First-principles data

crystal, space group, case, method, remark, result
Ba4CaMg3, "Pmmm, No. 47", -, DFT-r2SCAN, -, g(E_F) 0.78 per eV per atom
Ir2In3, "P-3m1, No. 164", Ir-193 Mossbauer data, DFT-r2SCAN, -, quadrupole splitting (QS) at the Ir site -0.45 mm/s; main component V_zz of the EFG tensor at Ir -2.90 ×10²¹ V/m²; η of the EFG at Ir 0.00
Ba3EuBr4F4, "P4mm, No. 99", -, r2SCAN + SOC, -, μ_orb of Eu (spins ∥ c) -0.003 Bohr magnetons; m_L(Eu) with spins along the a direction 0.000 Bohr magnetons
BaAgAu2Ga, "I-4m2, No. 119", -, DFT-r2SCAN, -, main component V_zz of the EFG tensor at Au -15.9 ×10²¹ V/m²; η of the EFG at Au 0.50; absolute value of eQV_zz/h at the gold nucleus 210 MHz; highest Au NQR frequency 109 MHz
Mn2Ir, Pnma, 193Ir Mössbauer spectrum, DFT-r2SCAN, -, quadrupole splitting (QS) at the Ir site 1.65 mm/s; main component V_zz of the EFG tensor at Ir 10.5 ×10²¹ V/m²; η of the EFG at Ir 0.36
Zn0.875Ru0.125O, "P63mc, No. 186", substitutionally disordered alloy, DFT-r2SCAN, -, E_form -1.4 eV/atom
Cr3MnNi12, P4/mmm, -, r2SCAN + SOC, -, magnetocrystalline anisotropy energy per unit volume 0.22 MJ/m³; magnetocrystalline anisotropy (MCA) 0.026 meV per magnetic atom; anisotropy field 0.56 T; magnetic hardness parameter κ 0.54; theoretical limit of the magnetic energy product (BH)_max 187 kJ/m³
germanium dioxide (GeO2), "Ama2, No. 40", temp. 300 K, DFT-r2SCAN, -, phonon frequency at which cumulative κ_lat reaches 50% of the total 60 cm^-1; phonon frequency at which cumulative κ_lat reaches 90% of the total 163 cm^-1
MgZn2O3, "Imm2, No. 44", "Cl dopant on an O site (ClO), 4d position, fractional coordinates 0, 0.17, 0.75, optimal growth conditions for forming this defect", r2SCAN with HSE06 band edges, further charges may be stable, defect formation enthalpy with the Fermi energy at midgap -0.01 eV
BaZn2(PO4)2, "P21/c, No. 14", "interstitial Ba (Ba_i), at the chemical potential limit most favorable to the defect", r2SCAN with HSE06 band edges, further charges may be stable, formation energy E_f of the defect with charge +1 for a Fermi level at the top of the valence band -0.85 eV
MnFeSb, "F-43m, No. 216", Sb-121 Mossbauer data, DFT-r2SCAN, -, Sb Mössbauer isomer shift with respect to InSb 2.15 mm/s; quadrupole coupling eQV_zz at the Sb site 0.00 mm/s
TiIrPtZn, "I-4m2, No. 119", Ir-193 Mossbauer data, DFT-r2SCAN, -, quadrupole splitting (QS) at the Ir site 1.65 mm/s; main component V_zz of the EFG tensor at Ir 10.7 ×10²¹ V/m²; η of the EFG at Ir 0.00